Calculated properties

compound	space group	case	theory	remark	result
Sn8Ge2S9Se	P1	neutral S-on-Sn antisite (site 5 of 8), 40-atom cell	DFT-HSE06	doubtful: the k-points may have missed a band edge, or a crossing of bands	computed gap between filled and empty levels 0.030 eV
2H-YCuO2	P63/mmc, #194	Br incorporated on the O sublattice (Br_{O}), on 1 of 16 sublattice sites	DSH	-	computed gap between filled and empty levels 2.148 eV; net spin moment of the cell 1 μB; largest spin moment on one atom 0.392 μB
Ga2Al5Sb7	R3m, #160	neutral vacant Sb site (Va_{Sb}) (site 7 of 7), 42-atom host supercell	DFT-HSE06	-	computed gap between filled and empty levels 0.000 eV
SnSiGe2	Pmm2, #25	P incorporated on the Ge sublattice (P_{Ge}) (site 3 of 6), on 1 of 16 sublattice sites	DFT-PBEsol	-	computed gap between filled and empty levels 0.000 eV
TlSnCl3	P-1, #2	Ga incorporated on the Sn sublattice (Ga_{Sn}), on 1 of 6 sublattice sites	DD-PBE0	-	computed gap between filled and empty levels 1.958 eV; net spin moment of the cell 1 μB; largest spin moment on one atom 0.398 μB
Si4CGe3	Pmm2	neutral Si vacancy (next to 4 Ge), 32-atom cell	DFT-HSE06	-	computed gap between filled and empty levels 0.058 eV
In3Ga3As2Sb4	P3m1, #156	Pb incorporated on the In sublattice (Pb_{In}) (site 1 of 3), on 1 of 9 sublattice sites	DFT-HSE06	-	computed gap between filled and empty levels 0.000 eV
Ti3Si4C7	R3m, #160	Ge incorporated on the C sublattice (Ge_{C}) (site 3 of 7), with 3.57% germanium	r²SCAN+D3(BJ)-ATM+SOC	-	computed gap between filled and empty levels 0.045 eV
Sn2BiSbSe5	Cm, #8	neutral Sn-on-Bi antisite defect (Sn_{Bi}), 36-atom host supercell	optB88-vdW	-	computed gap between filled and empty levels 0.000 eV
SrAgCrSe3	P21/m, #11	Pt incorporated on the Ag sublattice (Pt_{Ag}), on 1 of 4 sublattice sites	DFT-r2SCAN	-	computed gap between filled and empty levels 0.000 eV
perovskite YTiO3	Pnma, #62	Sc incorporated on the Y sublattice (Sc_{Y}), on 1 of 8 sublattice sites	r²SCAN0	-	computed gap between filled and empty levels 3.341 eV; net spin moment of the cell 8 μB; largest spin moment on one atom 0.749 μB
α-As2Te3	-	Bi incorporated on the Te sublattice (Bi_{Te}) (site 1 of 3), with 16.7% bismuth	HSE06+D3(BJ)	-	computed gap between filled and empty levels 0.000 eV